{"formula": "Ni6CdHg2Pb3", "sg": "P-6m2", "xc": "PET-OMat-S (machine-learned potential)", "modulus of rigidity (Hill average) [GPa]": 36.71, "Hill-averaged Young's modulus [GPa]": 97.11, "elastic modulus C11 [GPa]": 157.1, "elastic modulus C12 [GPa]": 76.42, "elastic modulus C13 [GPa]": 55.39, "elastic modulus C33 [GPa]": 138.2}
{"formula": "Al4Cu3", "sg": "C2/m", "xc": "EAM (force field)", "remark": "doubtful: it relaxed to a cell whose proportions differ from the given one's by over 8%", "modulus of rigidity (Hill average) [GPa]": 63.90, "Hill-averaged Young's modulus [GPa]": 168.9}
{"formula": "Al2InP3", "sg": "P3m1", "xc": "DFT (PBEsol)", "modulus of rigidity (Hill average) [GPa]": 40.34, "Hill-averaged Young's modulus [GPa]": 103.5, "elastic modulus C11 [GPa]": 140.8, "elastic modulus C12 [GPa]": 52.49, "elastic modulus C13 [GPa]": 43.84, "elastic modulus C33 [GPa]": 152.2}
{"formula": "SnCa6GeO2", "sg": "Fm-3m", "xc": "DFT (PBEsol)", "remark": "doubtful", "modulus of rigidity (Hill average) [GPa]": 50.00, "Hill-averaged Young's modulus [GPa]": 118.0, "ν_VRH": 0.180, "speed of sound (longitudinal, polycrystalline) [km/s]": 5.937, "transverse wave speed cT in a polycrystalline solid [km/s]": 3.707, "elastic-constant Debye temperature TD [K]": 439.6}